First-principles data

With transition-state theory on rev-vdW-DF2//r2SCAN+rVV10 (no better than guessing on published processes), we obtain for the initial uptake of bis(ethylcyclopentadienyl)ruthenium with no inhibitor on W(110), with half a layer of O in threefold hollows (2×1) versus methylated amorphous SiO2 (a model of SiOCH), with 2.8 Si-CH3 and 1.4 OH per nm² (partial pressure of the precursor: 10 Pa) (remark: this method missed its lab check on sticking probabilities; first steps on ideal surfaces, not a film's selectivity; one patch of a glass that a learned potential made; the limits are for a further step that takes 1 s or no time; the slab may have a lower form; this approach missed its lab check on selectivity; uptake on O-covered W may be too high; uptake on SiOCH may be too high) a lower limit of the decadic logarithm of the O-covered W/SiOCH uptake rate ratio at 150 °C of 17.7, a lower limit of the decadic logarithm of the O-covered W/SiOCH uptake rate ratio at 250 °C of 15.7, a lower limit of the decadic logarithm of the O-covered W/SiOCH uptake rate ratio at 350 °C of 12.6, an upper bound on log10 of the O/W-to-SiOCH uptake rate ratio (150 °C) of 21.9, an upper bound on log10 of the O/W-to-SiOCH uptake rate ratio (250 °C) of 17.1 and an upper bound on log10 of the O/W-to-SiOCH uptake rate ratio (350 °C) of 13.8.